Relaxed structures from a DFT study of Pb on Hf's site at the I2 stacking fault on (0001) in Hf (P63/mmc)

They can include metastable forms and reference structures, such as a clean host or a free molecule. Learned potentials proposed many of the starting structures, and made any amorphous part.

A guest at one site (Hf119Pb), relaxed in r2SCAN:
120
Lattice="9.5955 -5.54 0 0 11.08 0 -1.5993 -0.9233 25.3368" pbc="T T T"
Hf 6.397 -3.693 2.466
Hf 1.596 -0.922 2.468
Hf 4.799 -0.921 2.473
Hf 7.994 -0.923 2.472
Hf 0 1.843 2.468
Hf 3.199 1.847 2.465
Hf 6.399 1.845 2.472
Hf 1.602 4.617 2.473
Hf 4.797 4.62 2.472
Hf 7.999 4.618 2.469
Hf 0.001 7.387 2.466
Hf 3.197 7.385 2.472
Hf 4.788 -2.765 4.986
Hf 7.992 -2.769 4.992
Hf -0.001 -0.001 5.031
Hf 3.201 0.002 4.993
Hf 6.396 -0.001 4.998
Hf 1.602 2.771 4.993
Hf 4.807 2.775 4.986
Hf 7.996 2.766 4.992
Hf -0.001 5.529 4.986
Hf 3.198 5.54 4.998
Hf 6.393 5.542 4.992
Hf 1.598 8.306 4.992
Hf 6.359 -3.671 7.494
Hf 1.592 -0.92 7.498
Hf 4.785 -0.915 7.527
Hf 7.996 -0.939 7.527
Hf -0.001 1.839 7.498
Hf 3.238 1.869 7.493
Hf 6.411 1.855 7.527
Hf 1.599 4.601 7.527
Hf 4.811 4.625 7.527
Hf 8.002 4.62 7.498
Hf 0 7.343 7.494
Hf 3.185 7.394 7.527
Hf 4.795 -2.769 10.079
Hf 7.974 -2.754 10.064
Pb 0 0 10.115
Hf 3.219 0.008 10.066
Hf 6.396 -0.001 10.069
Hf 7.993 2.746 10.064
Hf 1.617 2.784 10.066
Hf 4.799 2.77 10.079
Hf -0.001 5.537 10.079
Hf 3.198 5.539 10.069
Hf 6.374 5.549 10.064
Hf 1.602 8.283 10.064
Hf 6.421 -1.855 12.635
Hf 4.779 0.909 12.635
Hf 7.995 0.949 12.635
Hf 3.177 3.684 12.635
Hf 4.819 6.449 12.635
Hf 1.604 6.488 12.635
Hf 7.977 -4.604 12.678
Hf 3.245 -1.871 12.678
Hf 1.622 0.937 12.677
Hf 0.002 3.746 12.678
Hf 6.353 3.668 12.678
Hf 0.001 9.21 12.678
Hf 6.403 -3.697 15.175
Hf 1.598 -0.922 15.169
Hf 4.805 -0.924 15.193
Hf 7.994 -0.917 15.193
Hf 0 1.845 15.169
Hf 3.191 1.843 15.176
Hf 6.392 1.84 15.192
Hf 1.602 4.623 15.193
Hf 4.79 4.616 15.192
Hf 7.997 4.617 15.169
Hf -0.001 7.394 15.175
Hf 3.203 7.381 15.193
Hf 7.999 -4.617 17.723
Hf 3.198 -1.844 17.727
Hf 6.397 -1.847 17.72
Hf 1.599 0.923 17.722
Hf 4.8 0.925 17.72
Hf 7.998 0.924 17.72
Hf 0.002 3.691 17.727
Hf 3.201 3.694 17.72
Hf 6.4 3.695 17.727
Hf 1.599 6.463 17.72
Hf 4.799 6.464 17.72
Hf 0.001 9.235 17.723
Hf 6.396 -3.693 20.235
Hf 1.598 -0.923 20.239
Hf 4.797 -0.924 20.237
Hf 7.996 -0.925 20.236
Hf 0 1.846 20.239
Hf 3.197 1.846 20.235
Hf 6.397 1.846 20.237
Hf 1.599 4.616 20.237
Hf 4.797 4.617 20.237
Hf 7.996 4.616 20.237
Hf -0.001 7.386 20.235
Hf 3.197 7.387 20.236
Hf 7.996 -4.616 22.764
Hf 3.2 -1.847 22.766
Hf 6.398 -1.846 22.764
Hf 1.601 0.924 22.763
Hf 4.799 0.923 22.764
Hf 7.997 0.923 22.762
Hf 0.001 3.695 22.766
Hf 3.199 3.694 22.764
Hf 6.397 3.693 22.766
Hf 1.6 6.463 22.764
Hf 4.798 6.464 22.762
Hf 0.001 9.233 22.764
Hf 6.395 -3.694 25.284
Hf 1.599 -0.924 25.285
Hf 4.798 -0.924 25.284
Hf 7.995 -0.925 25.281
Hf 0 1.847 25.285
Hf 3.199 1.847 25.281
Hf 6.397 1.846 25.284
Hf 1.599 4.617 25.284
Hf 4.797 4.617 25.284
Hf 7.996 4.616 25.284
Hf -0.001 7.385 25.284
Hf 3.197 7.386 25.281

A guest at one site (Hf119Pb), relaxed in r2SCAN:
120
Lattice="9.5955 -5.54 0 0 11.08 0 -1.5993 -0.9233 25.3368" pbc="T T T"
Hf 6.399 -3.692 2.473
Hf 1.602 -0.919 2.47
Hf 4.797 -0.919 2.469
Hf 8.008 -0.929 2.472
Hf 0.005 1.847 2.47
Hf 3.199 1.847 2.511
Hf 6.396 1.847 2.47
Hf 1.603 4.614 2.469
Hf 4.797 4.615 2.47
Hf 7.987 4.611 2.471
Hf 0.002 7.388 2.473
Hf 3.2 7.399 2.472
Hf 8.01 -2.788 4.985
Hf 4.806 -2.749 4.984
Hf -0.04 -0.023 4.971
Hf 3.197 -0.001 4.975
Hf 6.435 -0.023 4.972
Hf 1.598 2.77 4.975
Hf 4.798 2.77 4.975
Hf 7.981 2.752 4.985
Hf 0.022 5.537 4.984
Hf 6.374 5.536 4.985
Hf 3.198 5.585 4.972
Hf 1.591 8.331 4.985
Hf 6.398 -3.693 7.525
Hf 8.045 -0.95 7.531
Hf 1.556 -0.918 7.523
Hf 4.843 -0.919 7.522
Hf -0.017 1.806 7.523
Hf 6.416 1.807 7.521
Hf 7.95 4.59 7.531
Hf 1.625 4.654 7.522
Hf 4.773 4.653 7.521
Hf 0.001 7.387 7.525
Hf 3.199 7.442 7.531
Pb 3.198 1.847 7.569
Hf 8.01 -2.792 10.087
Hf 4.808 -2.746 10.087
Hf -0.054 -0.031 10.095
Hf 3.198 -0.024 10.104
Hf 6.448 -0.031 10.095
Hf 7.979 2.748 10.086
Hf 1.578 2.781 10.104
Hf 4.817 2.781 10.104
Hf 0.025 5.537 10.087
Hf 6.369 5.536 10.086
Hf 3.198 5.6 10.095
Hf 1.587 8.333 10.087
Hf 3.198 -1.836 12.626
Hf 1.599 0.923 12.62
Hf 4.797 0.924 12.619
Hf 0.009 3.688 12.626
Hf 3.199 3.692 12.619
Hf 6.389 3.689 12.625
Hf 7.992 -4.616 12.652
Hf 6.399 -1.849 12.652
Hf 8 0.924 12.652
Hf 1.598 6.466 12.652
Hf 4.8 6.466 12.652
Hf -0.001 9.229 12.652
Hf 6.396 -3.694 15.198
Hf 1.599 -0.923 15.185
Hf 4.795 -0.923 15.185
Hf 7.998 -0.926 15.192
Hf 0 1.847 15.185
Hf 3.197 1.846 15.172
Hf 6.394 1.847 15.185
Hf 1.598 4.615 15.185
Hf 4.797 4.614 15.185
Hf 7.992 4.614 15.192
Hf -0.001 7.386 15.198
Hf 3.197 7.39 15.192
Hf 7.999 -4.617 17.72
Hf 3.199 -1.846 17.717
Hf 6.398 -1.845 17.72
Hf 1.601 0.924 17.713
Hf 4.798 0.925 17.714
Hf 7.995 0.923 17.72
Hf 0.001 3.694 17.717
Hf 3.2 3.693 17.714
Hf 6.398 3.694 17.717
Hf 1.601 6.463 17.72
Hf 4.797 6.463 17.72
Hf 0.001 9.235 17.72
Hf 6.396 -3.694 20.238
Hf 1.599 -0.923 20.235
Hf 4.796 -0.923 20.234
Hf 7.996 -0.924 20.238
Hf 0 1.846 20.235
Hf 3.198 1.846 20.233
Hf 6.395 1.846 20.235
Hf 1.599 4.615 20.234
Hf 4.796 4.615 20.235
Hf 7.995 4.616 20.237
Hf -0.001 7.386 20.238
Hf 3.198 7.387 20.238
Hf 7.998 -4.615 22.763
Hf 3.199 -1.845 22.763
Hf 6.397 -1.846 22.761
Hf 1.6 0.924 22.761
Hf 4.798 0.925 22.763
Hf 7.997 0.925 22.763
Hf 0.001 3.693 22.763
Hf 3.2 3.693 22.763
Hf 6.399 3.694 22.761
Hf 1.6 6.463 22.761
Hf 4.799 6.463 22.763
Hf 0.002 9.234 22.763
Hf 6.397 -3.694 25.28
Hf 1.599 -0.919 25.279
Hf 4.798 -0.924 25.278
Hf 7.996 -0.923 25.279
Hf 0.004 1.844 25.279
Hf 3.194 1.844 25.279
Hf 6.397 1.846 25.279
Hf 1.599 4.618 25.278
Hf 4.797 4.617 25.279
Hf 7.995 4.616 25.278
Hf -0.001 7.387 25.28
Hf 3.198 7.386 25.279

A guest at one site (Hf119Pb), relaxed in r2SCAN:
120
Lattice="9.5955 -5.54 0 0 11.08 0 -1.5993 -0.9233 25.3368" pbc="T T T"
Hf 6.398 -3.693 2.475
Hf 1.57 -0.906 2.475
Hf 4.828 -0.907 2.474
Hf 8.028 -0.941 2.474
Hf 0 1.813 2.475
Pb 3.198 1.846 2.473
Hf 6.397 1.813 2.474
Hf 1.629 4.635 2.474
Hf 4.768 4.634 2.474
Hf 7.966 4.599 2.473
Hf 0.001 7.387 2.475
Hf 3.199 7.423 2.474
Hf 8.013 -2.787 4.999
Hf 4.802 -2.746 5
Hf -0.038 -0.022 5.018
Hf 3.197 -0.005 5.026
Hf 6.432 -0.022 5.018
Hf 1.594 2.772 5.026
Hf 4.801 2.772 5.026
Hf 7.976 2.752 4.999
Hf 0.022 5.532 5
Hf 6.372 5.531 4.999
Hf 3.197 5.581 5.018
Hf 1.593 8.333 4.999
Hf 6.398 -3.693 7.528
Hf 1.6 -0.92 7.533
Hf 4.798 -0.92 7.535
Hf 8.007 -0.928 7.533
Hf 0.003 1.846 7.533
Hf 3.2 1.847 7.497
Hf 6.397 1.846 7.534
Hf 1.602 4.616 7.535
Hf 4.797 4.617 7.534
Hf 7.987 4.611 7.532
Hf 0.001 7.387 7.528
Hf 3.2 7.399 7.533
Hf 4.8 -2.775 10.077
Hf 7.991 -2.77 10.077
Hf -0.002 -0.001 10.082
Hf 3.198 0.001 10.082
Hf 6.398 -0.001 10.082
Hf 1.6 2.769 10.082
Hf 4.796 2.769 10.082
Hf 8.001 2.77 10.077
Hf -0.003 5.544 10.077
Hf 3.198 5.542 10.082
Hf 6.399 5.544 10.077
Hf 1.597 8.305 10.077
Hf 7.998 -4.616 12.64
Hf 3.199 -1.846 12.639
Hf 6.397 -1.846 12.641
Hf 1.6 0.924 12.641
Hf 4.798 0.924 12.642
Hf 7.996 0.924 12.641
Hf 0.001 3.693 12.639
Hf 3.199 3.693 12.642
Hf 6.399 3.694 12.64
Hf 1.6 6.463 12.641
Hf 4.798 6.462 12.641
Hf 0.001 9.234 12.64
Hf 6.396 -3.694 15.183
Hf 1.599 -0.925 15.183
Hf 4.796 -0.925 15.182
Hf 7.995 -0.924 15.183
Hf -0.002 1.848 15.183
Hf 3.199 1.847 15.184
Hf 6.397 1.846 15.183
Hf 1.597 4.616 15.182
Hf 4.797 4.617 15.183
Hf 7.997 4.617 15.183
Hf -0.001 7.386 15.183
Hf 3.198 7.386 15.183
Hf 7.997 -4.616 17.717
Hf 3.199 -1.846 17.717
Hf 6.399 -1.846 17.715
Hf 1.6 0.924 17.715
Hf 4.8 0.924 17.717
Hf 7.998 0.924 17.716
Hf 0.001 3.694 17.717
Hf 3.2 3.695 17.717
Hf 6.398 3.694 17.715
Hf 1.601 6.464 17.715
Hf 4.799 6.464 17.716
Hf 0.001 9.234 17.717
Hf 6.394 -3.693 20.232
Hf 1.598 -0.921 20.228
Hf 4.798 -0.925 20.229
Hf 7.994 -0.923 20.232
Hf 0.002 1.845 20.228
Hf 3.195 1.844 20.228
Hf 6.398 1.847 20.232
Hf 1.598 4.618 20.229
Hf 4.798 4.617 20.232
Hf 7.993 4.615 20.229
Hf -0.001 7.384 20.232
Hf 3.198 7.384 20.232
Hf 7.999 -4.618 22.757
Hf 6.41 -1.853 22.763
Hf 3.199 -1.844 22.757
Hf 1.599 0.923 22.793
Hf 4.798 0.922 22.757
Hf 7.998 0.924 22.765
Hf 0.003 3.693 22.757
Hf 3.198 3.694 22.757
Hf 6.386 3.687 22.763
Hf 1.6 6.477 22.763
Hf 4.799 6.464 22.765
Hf 0.001 9.236 22.757
Hf 3.205 -3.667 25.279
Hf 6.416 -3.714 25.279
Hf 1.598 -0.929 25.252
Hf 4.831 -0.944 25.26
Hf -0.005 1.848 25.252
Hf 3.202 1.849 25.252
Hf 6.376 1.826 25.279
Hf -1.573 4.609 25.279
Hf 4.769 4.609 25.279
Hf 7.96 4.596 25.26
Hf 1.598 4.655 25.26
Hf -0.008 7.414 25.279

A guest at one site (Hf119Pb), relaxed in r2SCAN:
120
Lattice="9.5955 -5.54 0 0 11.08 0 -1.5993 -0.9233 25.3368" pbc="T T T"
Hf 6.363 -3.673 2.498
Hf 1.605 -0.925 2.507
Hf 4.779 -0.905 2.479
Hf 7.991 -0.949 2.479
Hf 0.001 1.853 2.507
Hf 3.235 1.868 2.498
Hf 6.424 1.855 2.479
Hf 1.606 4.591 2.479
Hf 4.819 4.636 2.479
Hf 7.992 4.614 2.508
Hf 0.001 7.347 2.498
Hf 3.174 7.395 2.479
Hf 4.784 -2.764 4.996
Hf 7.994 -2.772 5
Hf 0 0 4.964
Hf 3.197 0.001 4.999
Hf 6.395 -0.001 4.993
Hf 1.6 2.768 4.999
Hf 4.809 2.777 4.996
Hf 7.997 2.768 4.999
Hf -0.001 5.525 4.996
Hf 3.197 5.539 4.993
Hf 6.396 5.542 4.999
Hf 1.596 8.309 5
Hf 6.396 -3.692 7.536
Hf 1.598 -0.922 7.536
Hf 4.801 -0.923 7.534
Hf 7.996 -0.92 7.534
Hf 0.001 1.845 7.536
Hf 3.201 1.848 7.536
Hf 6.396 1.845 7.534
Hf 1.601 4.619 7.534
Hf 4.796 4.617 7.534
Hf 7.998 4.618 7.536
Hf 0.001 7.385 7.536
Hf 3.201 7.385 7.534
Hf 4.798 -2.771 10.076
Hf 7.996 -2.771 10.073
Hf -0.001 -0.001 10.073
Hf 3.198 -0.001 10.072
Hf 6.397 -0.001 10.075
Hf 1.598 2.77 10.072
Hf 4.793 2.767 10.075
Hf 7.995 2.769 10.072
Hf -0.001 5.541 10.076
Hf 3.198 5.54 10.075
Hf 6.396 5.539 10.072
Hf 1.598 8.311 10.073
Hf 7.997 -4.617 12.638
Hf 3.2 -1.847 12.639
Hf 6.397 -1.846 12.639
Hf 1.599 0.923 12.638
Hf 4.798 0.923 12.639
Hf 7.997 0.924 12.639
Hf 0 3.695 12.639
Hf 3.199 3.694 12.639
Hf 6.398 3.694 12.639
Hf 1.6 6.463 12.639
Hf 4.798 6.464 12.639
Hf 0 9.234 12.638
Hf 6.396 -3.695 15.182
Hf 1.598 -0.924 15.182
Hf 4.797 -0.924 15.182
Hf 7.995 -0.924 15.181
Hf -0.001 1.846 15.182
Hf 3.197 1.846 15.181
Hf 6.395 1.845 15.182
Hf 1.598 4.616 15.182
Hf 4.796 4.615 15.182
Hf 7.995 4.616 15.179
Hf -0.001 7.387 15.182
Hf 3.197 7.386 15.181
Hf 7.997 -4.62 17.711
Hf 3.201 -1.846 17.714
Hf 6.398 -1.845 17.714
Hf 1.602 0.925 17.711
Hf 4.798 0.922 17.714
Hf 7.997 0.922 17.711
Hf 0.001 3.695 17.714
Hf 3.198 3.694 17.714
Hf 6.401 3.696 17.711
Hf 1.601 6.463 17.714
Hf 4.797 6.465 17.711
Hf -0.002 9.236 17.711
Hf 6.396 -3.696 20.229
Hf 1.596 -0.923 20.23
Hf 4.797 -0.924 20.238
Hf 7.995 -0.937 20.234
Hf -0.001 1.844 20.23
Hf 6.398 1.847 20.23
Hf 3.209 1.853 20.235
Hf 1.598 4.616 20.238
Hf 4.798 4.617 20.23
Hf -0.003 7.388 20.229
Hf 3.187 7.392 20.234
Hf 7.996 4.616 20.266
Hf 7.998 -4.613 22.733
Hf 1.636 0.944 22.741
Hf 7.997 0.884 22.741
Hf 6.395 3.692 22.733
Hf 4.765 6.484 22.741
Hf 0.004 9.232 22.733
Hf 6.391 -1.873 22.759
Hf 3.179 -1.827 22.759
Hf 4.826 0.932 22.759
Hf 0.007 3.667 22.759
Hf 3.22 3.713 22.759
Hf 1.574 6.472 22.759
Hf 6.368 -3.711 25.283
Hf 7.996 -0.959 25.283
Hf 1.597 -0.889 25.284
Hf 4.797 -0.924 25.283
Hf 0.029 1.828 25.284
Hf 6.427 1.831 25.284
Hf 3.229 1.864 25.283
Hf 1.599 4.617 25.283
Pb 7.997 4.617 25.289
Hf 4.799 4.651 25.284
Hf -0.03 7.37 25.283
Hf 3.168 7.404 25.283
